The recoil ejection of Ti from the surface of initially bare TiN(100), then modified (added O: 11.2 per nm²) (kick along the outward normal to the Ti atom, which has 1 Ti-N and 4 Ti-O bonds to the surface and lies 0.42 Å below the highest atom, 0.71 nm² cell at 0 K, one trajectory after a recoil of 23.52 eV) was studied in r2SCAN molecular dynamics, where its force pulling the Ti back (at 5.61 fs) equals 4.60 eV/Å, its force pulling the Ti back (at 11.52 fs) equals 5.78 eV/Å, its force pulling the Ti back (at 16.82 fs) equals 8.82 eV/Å, its force pulling the Ti back (at 24.06 fs) equals 7.95 eV/Å, its force pulling the Ti back (at 32.76 fs) equals 5.99 eV/Å and its force pulling the Ti back (at 41.44 fs) equals 3.31 eV/Å.